crystal & space group & case & method & remark & result \\
\hline
monoclinic HfO$_2$ & P2$_1$/c & H$_\text{i}$–N$_\text{i}$ center, spin state with total moment 0 μB for defect charge 0 and 1 μB for defect charge -1 & HSE06 hybrid DFT & one charge is never the lowest (negative U); the host also self-traps holes; such energies were too low in their lab check & vertical emission energy if radiative (hole capture at charge -1) 0.93 eV \\
Si & - & Al$_\text{Si}$–Au$_\text{Si}$ center, spin state with total moment 2 μB for defect charge 0 and 1 μB for defect charge -1 & r2SCAN meta-GGA & the spin is unsure; a lower electronic state was found; such energies were too low in their lab check & vertical emission energy if radiative (electron capture at charge 0) 0.27 eV; vertical photoionization energy (electron release from charge -1) 0.46 eV; vertical emission energy if radiative (hole capture at charge -1) 0.31 eV; vertical photoionization energy (hole release from charge 0) 0.50 eV \\
β-Si$_3$N$_4$ & - & Ge$_\text{Si}$–V$_\text{N}$ center, N site, CN = 3 (Si), d$_{avg}$ = 1.73 Å, M = 0 μB (q = +1), 1 μB (q = 0), metastable at q = +1 & HISS & such values missed their lab check & vertical emission energy if radiative (electron capture at charge +1) 2.03 eV; vertical photoionization energy (electron release from charge 0) 4.54 eV; vertical emission energy if radiative (hole capture at charge 0) 2.08 eV; vertical photoionization energy (hole release from charge +1) 4.59 eV \\
monoclinic ZrO$_2$ & P2$_1$/c & Li$_\text{Zr}$, spin state with total moment 1 μB for defect charge 0 and 0 μB for defect charge -1 & DD-r2SCAN & the host also self-traps holes; such values missed their lab check & vertical emission energy if radiative (hole capture at charge -1) 0.44 eV; vertical photoionization energy (hole release from charge 0) 3.56 eV \\
ZnGaInO$_4$ & No. 10 & gallium-site technetium, no cation disorder, net spin moment per supercell 1 μB in charge state +3 and 2 μB in charge state +2 & DD-r2SCAN & such values missed their lab check & vertical emission energy if radiative (electron capture at charge +3) 2.37 eV; vertical photoionization energy (hole release from charge +3) 1.72 eV \\
4H-SiC & P63mc & Au on Si's site, on the hexagonal site of Si, net spin 3 μB at charge 0 and 2 μB at charge -1 & r2SCAN meta-GGA & such energies were too low in their lab check & vertical emission energy if radiative (electron capture at charge 0) 1.11 eV; vertical photoionization energy (electron release from charge -1) 1.60 eV; vertical emission energy if radiative (hole capture at charge -1) 1.00 eV; vertical photoionization energy (hole release from charge 0) 1.50 eV \\
alpha-quartz SiO$_2$ & P3$_2$21 & B$_\text{Si}$, μ$_{tot}$(q = +1) = 2 μB, μ$_{tot}$(q = 0) = 1 μB, q = 0 in a metastable atomic configuration & HSE06 hybrid DFT & the same atoms are lower as another defect; such energies were too low in their lab check & vertical emission energy if radiative (electron capture at charge +1) 6.14 eV; vertical photoionization energy (hole release from charge +1) 1.68 eV \\
α-Al2O3 & R-3c & S on O's site, net spin 0 μB at charge +2 and 1 μB at charge +1 & r2SCAN meta-GGA & one charge is never the lowest (negative U); a lower electronic state was found; such energies were too low in their lab check & vertical emission energy if radiative (electron capture at charge +2) 2.95 eV; vertical photoionization energy (hole release from charge +2) 4.20 eV \\
AlN & - & Y$_\text{Al}$–V$_\text{Al}$ center, μ$_{tot}$(q = +1) = 2 μB, μ$_{tot}$(q = 0) = 3 μB, q = +1 in a metastable atomic configuration & DD-r2SCAN & the same atoms are lower as another defect; may be a broken-symmetry spin state; the spin is unsure; such values missed their lab check & vertical emission energy if radiative (electron capture at charge +1) 4.59 eV; vertical photoionization energy (electron release from charge 0) 6.12 eV; vertical emission energy if radiative (hole capture at charge 0) 0.52 eV; vertical photoionization energy (hole release from charge +1) 2.06 eV \\
GaN & - & Ca$_\text{Ga}$–V$_\text{N}$ center, spin state with total moment 0 μB for defect charge +2 and 1 μB for defect charge +1 & HISS & such values missed their lab check & vertical emission energy if radiative (electron capture at charge +2) 1.80 eV; vertical photoionization energy (electron release from charge +1) 3.68 eV; vertical emission energy if radiative (hole capture at charge +1) 0.38 eV; vertical photoionization energy (hole release from charge +2) 2.26 eV \\
cubic diamond (C) & - & Hf$_\text{C}$, spin state with total moment 0 μB for defect charge 0 and 1 μB for defect charge -1 & r2SCAN meta-GGA & one charge would lose its carrier to a band; such energies were too low in their lab check & vertical emission energy if radiative (hole capture at charge -1) 4.36 eV \\
ordered Hf$_{0.5}$Zr$_{0.5}$O$_2$ & Pc & W$_\text{Hf}$, spin state with total moment 1 μB for defect charge -5 and 0 μB for defect charge -6 & DD-r2SCAN & one charge is never the lowest (negative U); the same atoms are lower as another defect; a lower electronic state was found; an unsure charge correction; the host also self-traps holes; such values missed their lab check & vertical emission energy if radiative (hole capture at charge -6) 4.92 eV \\
β-Ga$_2$O$_3$ & - & N$_\text{i}$, μ$_{tot}$(q = +2) = 1 μB, μ$_{tot}$(q = +1) = 2 μB, q = +2 in a metastable atomic configuration & r2SCAN meta-GGA & such energies were too low in their lab check & vertical emission energy if radiative (electron capture at charge +2) 0.92 eV \\